{"compound": "Ag₂AuAsS₄", "space_group": "I-4, tetragonal", "method": "r2SCAN", "4p-projected electron count per As site in the occupied bands": 2.7, "3p-projected electron count per S site in the occupied bands": 4.7, "centroid of the occupied S 3p PDOS (E_VBM = 0) [eV]": -3.61}
{"compound": "TaWMo", "space_group": "I4mm", "method": "r2SCAN", "5d-projected electron count per Ta site in the occupied bands": 3.9, "centre of gravity of the occupied Ta 5d states with respect to the Fermi energy [eV]": -2.38, "5d-projected electron count per W site in the occupied bands": 4.9, "centre of gravity of the occupied W 5d states with respect to the Fermi energy [eV]": -2.48, "4d-projected electron count per Mo site in the occupied bands": 5.3, "centre of gravity of the occupied Mo 4d states with respect to the Fermi energy [eV]": -2.42}